Computed values

According to transition-state theory on RPBE with r2SCAN+rVV10's prefactor, a single Ni adatom at a densely packed step edge of Cu(100) (remark: the same calculation in r2SCAN+rVV10 missed its lab check on barriers; the prefactor is assumed, and may be tenfold off) has an interlayer mass-transport rate per path, exchange mechanism, downward, at 25 °C of 45000 s⁻¹, an interlayer mass-transport rate per path, exchange mechanism, downward, at 100 °C of 1.8e+06 s⁻¹, an interlayer mass-transport rate per path, exchange mechanism, downward, at 250 °C of 1.2e+08 s⁻¹ and an interlayer mass-transport rate per path, exchange mechanism, downward, at 400 °C of 1.2e+09 s⁻¹.